Simulation summary

Crystal & System & Functional & Remark & Result \\
\hline
reaction Ir(C2H4)2(acac)* → Ir(C2H4)(acac)* + C2H4* on Ir(211) precovered with 2.2 Si per nm² & 1.82 nm² cell, acac: acetylacetonate & harmonic transition-state theory on RPBE//rev-vdW-DF2 & an adsorbed state may be short-lived; only an estimate, as no saddle converged; may be too fast, as any rise to the separated fragments isn't counted & log10 of the forward rate constant in s⁻¹ (200 °C) 6.1; log10 of the forward rate constant in s⁻¹ (300 °C) 7.2; log10 of the forward rate constant in s⁻¹ (400 °C) 8.0 \\
the reaction Rh(acac)(cod)* + O* → Rh(cod)* + CH3C(O)2CHC(CH3)O* on Rh(211) precovered with 7.9 O per nm² & 1.78 nm² cell, acac: acetylacetonate, cod: 1,5-cyclooctadiene & harmonic transition-state theory on RPBE//rev-vdW-DF2 & the surface itself rearranges; the layer rearranges into a higher form than its reference, and a lower one may exist; only an estimate, as no saddle converged; may be too fast, as any rise to the separated fragments isn't counted & log10 of the forward rate constant in s⁻¹ (200 °C, per site at unit coverages) -17.3; log10 of the forward rate constant in s⁻¹ (300 °C, per site at unit coverages) -12.0; log10 of the forward rate constant in s⁻¹ (400 °C, per site at unit coverages) -8.3 \\